First-principles data

At the HSEsol level, Sc<sub>2</sub>NiAl intermetallic [P4/mmm] shows a mean density of states in a window of roughly ±0.2 eV centred on E<sub>F</sub> of 0.473 states/eV per atom and a mean Fermi speed of 4.691 10⁵ m/s.
At the HSE06 level, the (001) face of WPd<sub>4</sub> intermetallic [I4/m] (slab thickness = 7.6 Å) shows a mean density of states in a window of roughly ±0.2 eV centred on E<sub>F</sub> of 0.580 states/eV per atom.